DFT results

r2SCAN+rVV10 predicts that MoSCl in F$\bar{4}$3m, no. 216 has a K$_0$ of 70 GPa.

DFT-r2SCAN gives ZnSb$_2$ in Pna2$_1$, no. 33 a K$_0$ of 44 GPa.

DFT-PBEsol predicts that HfNb5InSb in Pmm2 has a K$_0$ of 163 GPa.

DFT-PBEsol gives ScTi$_2$W$_3$C$_6$ in R3m, no. 160 a K$_0$ of 313 GPa.